Calculated properties

Task: estimate the PBE result for a 2D slab of CrPS₄.
Answer: ionization energy 5.66 eV

Task: estimate the SevenNet-l3i5 (machine-learned potential) result for Fe5Co3Ni2 (Cmmm).
Answer: lowest optical phonon at the zone centre (negative if imaginary) 105.8 cm⁻¹

Q: What does PBE give for ordered In₀.₅Ga₀.₅AlO₃ (No. 146) (at 2 GPa)?
A: The calculated smallest direct gap is 3.259 eV.

Task: estimate the WC result for Ba3TaTi2O9 (P4/mmm) (+1% biaxial strain in the (001) plane).
Answer: calculated band gap 0.00 eV

Q: What does r²SCAN+rVV10 give for low quartz (SiO₂) (remark: doubtful: it includes the strain energy of another functional's geometry)?
A: The energy relative to the C2221 structure is -18.30 meV/atom.

Q: What does PBEsol give for SrAl2SnO6 (I-42m)?
A: The volume is 10.4 Å³/atom.

Task: estimate the PET-OMat-S (machine-learned potential) result for Sn2CGe (Cm).
Answer: lowest optical phonon at the zone centre (negative if imaginary) 37.13 cm⁻¹

Q: What does PET-OMat-S (machine-learned potential) give for cerium iridium arsenide (CeIrAs) (No. 194)?
A: The volume is 20.6 Å³/atom.

Q: What does HSE06@PBE give for novgorodovaite (CaCH₂O₃Cl) (under biaxial strain of +1% in the (001) plane)?
A: The calculated band gap is 5.31 eV.

Task: estimate the PBEsol result for nickel zinc oxide (NiZn₅O₆) (No. 156).
Answer: density of states within about 0.4 eV of the Fermi level 0.180 states/eV per atom, spin polarisation near the Fermi level -75.93 % and largest spin moment on one atom 1.527 μB

Task: estimate the MACE-MPA-0 (machine-learned potential) result for NbVN2 (Pmma) (+0.5% biaxial strain in the (010) plane).
Answer: volume 9.8 Å³/atom

Q: What does SevenNet-0 (machine-learned potential) give for Sc₂Al₂C₂Sn (No. 160)?
A: The elastic constant C44 is 22.60 GPa.